Relaxed structures from a DFT study of the aqueous oxidation of the Ge-H bond of GeH2(GeH3)-H (a cluster model of germanium) by H2O2 with HCl; 3 further explicit waters, its parts already together, one-step oxidation

They can include metastable forms and fragments. Learned potentials proposed many of the starting structures.

The reactants' complex (1 Cl, 2 Ge, 15 H and 5 O atoms, singlet), relaxed in B3LYP-D4 in a continuum of water:
23
pbc="F F F"
Ge 1.252 -0.308 2.615
Ge 2.954 0.291 0.981
H 2.38 0.282 -0.449
O 0.037 -1.89 -0.776
O -1.273 -2.282 -0.341
Cl -2.975 0.153 0.504
O -0.114 0.437 -2.027
O -2.603 0.438 -2.61
O -0.518 2.003 -0.061
H 1.884 -0.539 4.002
H 0.191 0.804 2.738
H 0.532 -1.609 2.194
H 4.126 -0.71 1.038
H 3.508 1.701 1.272
H 0.557 -1.855 0.051
H -1.721 -1.427 -0.086
H 0.014 -0.457 -1.582
H -1.081 0.418 -2.387
H 0.139 1.953 0.651
H -2.917 -0.351 -3.081
H -2.909 0.326 -1.677
H -1.303 1.504 0.277
H -0.158 1.115 -1.245

The products' complex (1 Cl, 2 Ge, 15 H and 5 O atoms, singlet), relaxed in B3LYP-D4 in a continuum of water:
23
pbc="F F F"
Ge 0.343 -0.546 2.966
Ge 0.903 1.621 2
H 1.276 -0.508 -1.222
O 1.355 0.466 -1.522
O 0.182 1.716 0.3
Cl -1.989 -1.781 -1.962
O 0.919 -1.986 -0.833
O -2.226 0.479 0.214
O -0.397 0.474 -3.428
H -1.181 -0.767 2.914
H 1.043 -1.679 2.19
H 0.808 -0.593 4.434
H 2.401 1.842 1.734
H 0.302 2.814 2.769
H 0.897 1.026 -0.752
H -0.725 1.306 0.27
H -2.169 -0.248 -0.451
H -0.025 -2.033 -1.128
H 0.731 0.53 -2.327
H -2.301 0.023 1.068
H 0.886 -2.063 0.135
H -0.964 -0.26 -3.082
H -0.069 0.163 -4.286
